## CaAl2SiO6 (P2/c, no. 13)
DFT-r2SCAN results
conduction-band density-of-states effective mass: 0.46 mₑ
effective density of states in the conduction band at 300 K: 7.7e+18 cm⁻³
gap to the next-higher conduction band: 1.40 eV
effective mass of a hole (m*h): 4.7 mₑ
hole density-of-states effective mass: 9.6 mₑ
effective density of states at the valence band edge at 300 K: 7.5e+20 cm⁻³

## Ru2O2F3 (C2/c)
DFT-r2SCAN results
mean net atomic charge of Ru from Bader analysis: 1.81 e
mean net atomic charge of O from Bader analysis: -0.86 e
mean net atomic charge of F from Bader analysis: -0.63 e

## OsSe2 (C2/m, no. 12)
r2SCAN+rVV10 shifted to the HSE06 gap results
index of refraction at 589 nm approximately perpendicular to the bc-plane: 3.28
RI at 589 nm (along b): 4.56
refractive index at 5° from [001] at a wavelength of 589 nm: 4.83

## HgAl2TeSe3 (P1, no. 1)
r2SCAN+rVV10 results
me*: 0.21 mₑ

## Nd3MnAlS7 (P63)
DFT-r2SCAN results
Vzz(Mn): -0.38 ×10²¹ V/m²
EFG asymmetry parameter η at the Mn site: 0.00
Mn NQCC (absolute value): 3.02 MHz
highest-frequency Mn NQR line: 0.906 MHz
Vzz(Al): -0.32 ×10²¹ V/m²
EFG asymmetry parameter η at the Al site: 0.00

## Ca2PtBi (P4/mmm, no. 123)
r2SCAN+rVV10 results
interband contribution to ε2 at 3 eV: 6.1
interband contribution to ε2 at 5 eV: 5.3

## Na2RaCoV2O8 (P-3, no. 147)
r2SCAN+U shifted to the HSE06 gap results
long-wavelength index of refraction: 1.98
ion-clamped dielectric constant: 3.93
589 nm refractive index: 2.04
long-wavelength refractive-index anisotropy: 0.028
589 nm birefringence: 0.027
Vd: 24

## Ni2PdGa (P4/mmm, no. 123)
DFT-r2SCAN results
ωp: 4.35 eV
RMS Fermi velocity: 4.05 ×10⁵ m/s
electrical resistivity times electron MFP: 12.0 ×10⁻¹⁶ Ω m²
lowest plasma frequency ωp: 4.07 eV
max. plasma freq.: 4.48 eV
product of bulk resistivity and mean free path (ρ0λ) along the optimal axis: 11.6 ×10⁻¹⁶ Ω m²

## CaAgBi2 (P4/mmm)
r2SCAN+rVV10 results
partial DOS of Ca 3d states at EF per eV and Ca atom: 0.28
partial DOS of Ag 4d states at EF per eV and Ag atom: 0.047
partial DOS of Bi 6s states at EF per eV and Bi atom: 0.026
partial DOS of Bi 6p states at EF per eV and Bi atom: 0.48

## ZnO (P6_3mc, no. 186)
DFT-r2SCAN results
occupation n_3d per Zn atom: 9.9
VBM-referenced center of mass of the occupied Zn 3d partial DOS: -4.64 eV
occupation n_2p per O atom: 5.4
VBM-referenced center of mass of the occupied O 2p partial DOS: -3.14 eV

## AgAuSe4 (P2_1/m, no. 11)
DFT-HSE06 results
theoretical direct gap Eg^dir: 1.20 eV
bandgap calculated with spin–orbit coupling (SOC): 0.44 eV
theoretical direct band gap with SOC: 1.22 eV

## La3InSe2 (Immm, no. 71)
r2SCAN+rVV10 results
Vzz(In): 11.8 ×10²¹ V/m²
EFG asymmetry parameter η at the In site: 0.65
In NQCC (absolute value): 220 MHz
highest-frequency In NQR line: 35.3 MHz
Vzz(Se): -0.93 ×10²¹ V/m²
EFG asymmetry parameter η at the Se site: 0.84